DFT results

r²SCAN predicts that interstitial O paired with Mo substituting for Ru in ruthenium (space group P6_3/mmc) (96 atoms in the defect-free supercell) has a Mo–O separation in the most stable configuration found of 1.92 Å.
ωB97X-D3(BJ) predicts that the gas-phase reaction MoF5 + CH3OH → Mo(CH3O)F4 + HF has a newly formed Mo–O bond distance in product 1 of 1.81 Å, a Mo–O Mayer bond order in the first product (new bond) of 1.14, a first product's Hirshfeld charge on molybdenum of 1.02 e, a H-F distance (new bond, second product) of 0.93 Å and a MBO of the newly formed H–F bond in product 2 of 0.97.